{"compound": "TiPtSi", "space_group": "Pnma", "method": "PET-MAD-S 1.6 (machine-learned potential)", "lowest optical phonon at the zone centre (negative if imaginary) [cm⁻¹]": 70.81}
{"compound": "GeBi2Se2Te2", "system": "freestanding sheet", "method": "PBEsol", "lowest optical phonon at the zone centre (negative if imaginary) [cm⁻¹]": 32.98}
{"compound": "FeCoNi6", "space_group": "P4/mmm, no. 123", "method": "MEAM (force field)", "lowest optical phonon at the zone centre (negative if imaginary) [cm⁻¹]": 145.5}
{"compound": "GaBP2", "space_group": "P-4m2", "method": "MACE-MPA-0 (machine-learned potential)", "lowest optical phonon at the zone centre (negative if imaginary) [cm⁻¹]": 149.7}
{"compound": "TaNiSi", "space_group": "F-43m, no. 216", "method": "PET-OMat-S (machine-learned potential)", "lowest optical phonon at the zone centre (negative if imaginary) [cm⁻¹]": 229.4}
{"compound": "SnNBr", "system": "freestanding sheet", "method": "PET-OMat-S (machine-learned potential)", "lowest optical phonon at the zone centre (negative if imaginary) [cm⁻¹]": 50.19}
{"compound": "SnPbHf2O6", "space_group": "Amm2, no. 38", "method": "SevenNet-0+D3(BJ) (machine-learned potential)", "lowest optical phonon at the zone centre (negative if imaginary) [cm⁻¹]": -89.57}
{"compound": "Cs2LiGaBr6", "space_group": "P4/mmm, no. 123", "method": "SevenNet-l3i5 (machine-learned potential)", "lowest optical phonon at the zone centre (negative if imaginary) [cm⁻¹]": -97.40}
{"compound": "ScCu2GaO4", "space_group": "P-3m1, no. 164", "system": "(0001) biaxial strain, ε = -3%", "method": "r2SCAN", "lowest optical phonon at the zone centre (negative if imaginary) [cm⁻¹]": 53.66}
{"compound": "GaAlBi2", "space_group": "P-4m2, no. 115", "system": "+2% strain along [001], no Poisson relaxation", "method": "PBE", "lowest optical phonon at the zone centre (negative if imaginary) [cm⁻¹]": 36.67}
{"compound": "InTe", "system": "sheet", "method": "LDA", "lowest optical phonon at the zone centre (negative if imaginary) [cm⁻¹]": 32.43}
{"compound": "HfZr2SiO8", "space_group": "Pmmm, no. 47", "method": "MACE-MPA-0 (machine-learned potential)", "lowest optical phonon at the zone centre (negative if imaginary) [cm⁻¹]": -214.7}
{"compound": "AlGa3N4", "space_group": "P3m1", "system": "-2.25% uniaxial strain along [11-20], other dimensions held", "method": "GFN1-xTB (tight binding)", "lowest optical phonon at the zone centre (negative if imaginary) [cm⁻¹]": 72.18}
{"compound": "CsSr2AsI2", "space_group": "P-6m2, no. 187", "method": "PBEsol", "lowest optical phonon at the zone centre (negative if imaginary) [cm⁻¹]": 40.23}
{"compound": "h-ScN", "space_group": "P63/mmc", "method": "PBEsol", "lowest optical phonon at the zone centre (negative if imaginary) [cm⁻¹]": 239.9}
{"compound": "KSbP2", "space_group": "Fd-3m, no. 227", "method": "SevenNet-l3i5 (machine-learned potential)", "lowest optical phonon at the zone centre (negative if imaginary) [cm⁻¹]": -131.5}